Compound, Symmetry, System, Theory, Remark, Average electron effective mass [mₑ]
Ce2HfO6, Immm, -, DFT-PBE, doubtful, 4.58
Ge2Si, Imm2, under 4 GPa, DFT-PBE, doubtful, 0.26